We ran DFT-r2SCAN on orthorhombic Ba$_3$Cu$_2$O$_5$ [Immm] and found that its cell length a is 3.809 Å, its unit-cell edge length b is 4.066 Å, its cell parameter along the c axis is 20.96 Å, its volumetric mass density is 6.334 g/cm^3 and its average nearest-neighbor distance ⟨d$_{NN}$⟩ is 2.183 Å.
When trigonal In$_4$N$_2$PSb [P3m1] (-2% biaxial strain parallel to (0001)) is calculated with DFT-HSE06, the average in-plane normal stress (+ tensile, − compressive) is -2.586 GPa.
When cubic Mg$_2$Pt$_6$B [Fm-3m] is calculated with DFT-PBEsol, the heat of formation is -0.66 eV atom⁻¹.
We ran DFT-PBEsol on orthorhombic LuCoZn [Imma] (with the lattice vectors of ScCoZn) (remark: without LO-TO splitting) and found that its highest phonon wavenumber at q = 0 (without LO–TO splitting) is 327 cm⁻¹.
We ran DFT-HSE06 on orthorhombic Sr$_5$CaAs$_4$P$_2$ [Amm2] and found that its calculated VBM–CBM gap is 0.72 eV.
When monoclinic La$_2$Al$_2$Se$_3$S [Pm] is calculated with PET-OMat-S (machine-learned potential), the heat of formation is -1.36 eV atom⁻¹.
When cubic Be$_4$IrAl [F-43m] is calculated with MS2 (remark: doubtful: it includes the strain energy of another functional's geometry), the heat of formation is -0.57 eV atom⁻¹.
We ran DFT-PBEsol on hexagonal ZrPt$_6$Si$_4$ [P-6m2] (remark: without LO-TO splitting) and found that its highest phonon wavenumber at q = 0 (without LO–TO splitting) is 452 cm⁻¹.
We ran DFT-PBEsol on tetragonal Sc$_2$IrPd [P4/mmm] and found that its bulk modulus K is 148 GPa.
We ran DFT-r2SCAN on trigonal Fe$_5$In [P-3m1] and found that its volume is 13.2 A^3/atom.
When LaTiN2 [P4/mmm] is calculated with TM, the heat of formation is -1.40 eV atom⁻¹.
We ran DFT-PBEsol on ZnAlAsSe [R3m] (remark: doubtful) and found that its κ$_L$,c(300 K) is 15.56 W/m·K.